DFT results

Task: estimate the HSE06 on r2SCAN geometries result for Te on N's site at the inversion domain boundary of the type IDB* on (10-10) in AlN [P63mc] (charge +1) (remark: not checked against measurements).
Answer: E_seg at the site nearest the fault plane, negative for binding 0.192 eV and E_seg at the most stable site near the fault, negative for binding -0.112 eV

Q: What does HSE06 on r2SCAN geometries (VASP) give for In on Ge's site at the extrinsic stacking fault on (111) in Ge [Fd-3m] (charge -1) (remark: not checked against measurements)?
A: The E_seg at the site nearest the fault plane, negative for binding is 0.006 eV and the E_seg at the most stable site near the fault, negative for binding is -0.025 eV.

Task: estimate the RPBE on r2SCAN geometries result for Au-site Cd at the energy barrier top for 1/6[11-2] shear on (111) in gold (Au) [Fm-3m] (remark: not checked against measurements).
Answer: E_seg at the site nearest the fault plane, negative for binding -0.025 eV

Task: estimate the r²SCAN result for Co on Pt's site at the top of the slip by 1/6[11-2] on (111) in Pt [Fm-3m] (remark: not checked against measurements; this method probably overstates the magnetism).
Answer: E_seg at the site nearest the fault plane, negative for binding 0.153 eV, E_seg at the most stable site near the fault, negative for binding -0.032 eV and Δγ per 1% of sites (dilute random solution estimate) 2.0 mJ/m²

Task: estimate the r²SCAN result for Ag_Rh at the (111) intrinsic stacking fault in metallic rhodium (Rh) [Fm-3m] (remark: not checked against measurements).
Answer: E_seg at the site nearest the fault plane, negative for binding -0.118 eV

Task: estimate the r²SCAN result for Sn substituting for Mo at the (112) coherent twin boundary in molybdenum (Mo) [Im-3m] (remark: not checked against measurements).
Answer: E_seg at the site nearest the fault plane, negative for binding -0.223 eV

Q: What does r²SCAN give for Ga_Ru at the (0001) I2 stacking fault in ruthenium metal (Ru) [P6_3/mmc] (remark: not checked against measurements; the reference site may not be converged)?
A: The E_seg at the site nearest the fault plane, negative for binding is -0.490 eV.

Task: estimate the HSE06 on r2SCAN geometries result for Mn on Cd's site at the coherent twin boundary on (111) in CdTe [F-43m] (a rotation twin, charge 0) (remark: not checked against measurements).
Answer: E_seg at the site nearest the fault plane, negative for binding -0.001 eV

Task: estimate the r2SCAN+rVV10 on rescaled rev-vdW-DF2 geometries result for the CoSi(100) slab with one B atom substituted at the Co site 0.1 Å below its Co/Si-terminated surface (remark: the same calculation in rev-vdW-DF2 missed its lab check on pure metals; the slab may have a lower magnetic state).
Answer: energy of segregation from the corresponding site 4.3 Å deep to this site (negative if favorable) -2.29 eV

Task: estimate the r²SCAN result for Al on Ni's site at the antiphase boundary on (110) in NiAl [Pm-3m] (with a shift of 1/2[1-11], after sliding sideways from the ideal structure) (remark: not checked against measurements).
Answer: E_seg at the site nearest the fault plane, negative for binding -0.556 eV

Task: estimate the PBEsol on r2SCAN geometries result for B_C at the ESF on the (111) plane in silicon carbide (SiC) [F-43m] (defect charge of -1) (remark: not checked against measurements).
Answer: dopant segregation energy at the site closest to the fault plane, taken from the side of the polar fault with the lower dopant energy, negative values meaning segregation is favored 0.080 eV and dopant segregation energy at the most favorable site near the fault, taken from the side of the polar fault with the lower dopant energy, negative values meaning segregation is favored -0.037 eV

Q: What does RPBE on r2SCAN geometries give for Mg substituting for Ru at the unstable stacking fault for [001] slip on the (110) plane of ruthenium aluminide (RuAl) [Pm-3m] (remark: not checked against measurements; the straight path's top, though a path that relaxes sideways is lower)?
A: The E_seg at the site nearest the fault plane, negative for binding is -0.334 eV.

Q: What does r2SCAN+rVV10 on rescaled rev-vdW-DF2 geometries give for a single O_Si defect in the first atomic layer of Ni/Si-terminated NiSi(111) (lattice parameters b < a < c, O moves off the lattice site on relaxation) (remark: the same calculation in rev-vdW-DF2 missed its lab check on pure metals; reference state: a whole plane shifted sideways, so it may depend on the slab's size)?
A: The energy of segregation from the corresponding site 4.9 Å deep to this site (negative if favorable) is -2.69 eV.

Task: estimate the HSE06 on r2SCAN geometries result for manganese on an indium site at an antiphase domain boundary lying on (110) in indium(III) arsenide (InAs) [F-43m] (after shear displacement parallel to the boundary plane, starting from the ideal structure, defect charge q = -1) (remark: not checked against measurements).
Answer: E_seg at the site nearest the fault plane, negative for binding 0.374 eV and E_seg at the most stable site near the fault, negative for binding -0.047 eV

Task: estimate the RPBE on r2SCAN geometries result for Bi substituting for Cu at the (111) coherent twin boundary in copper (Cu) [Fm-3m] (remark: not checked against measurements).
Answer: E_seg at the site nearest the fault plane, negative for binding -0.058 eV

Task: estimate the r2SCAN (VASP) result for Pd substituting for Sc at the (111) coherent twin boundary in scandium trialuminide (Al3Sc) [Pm-3m] (reflection twin) (remark: not checked against measurements; the reference site may not be converged; a lower structure may be missing).
Answer: E_seg at the site nearest the fault plane, negative for binding -0.087 eV, E_seg at the most stable site near the fault, negative for binding -0.210 eV and change in the fault energy per 1% of sites (of the Sc sites, estimated for a dilute random solution) -2.6 mJ/m²